Computed values

one-shot HSE06 on r2SCAN+rVV10 orbitals and geometries gives a freestanding (110)-oriented monoclinic Hf<sub>0.5</sub>Zr<sub>0.5</sub>O<sub>2</sub> (P21/c) thin film with a thickness of 8 cation layers (Hf/Zr on alternate atomic planes, both surfaces substituted, each with 1 × (3 O → 2 N) per 38 Å² cell) (remark: this method missed its lab check; the k-mesh can miss a band edge) an ionisation energy I from bulk E<sub>v</sub> at the face with higher E<sub>vac</sub> of 6.86 eV and an ionisation energy from the bulk band edge (face with the lower vacuum level) of 6.55 eV.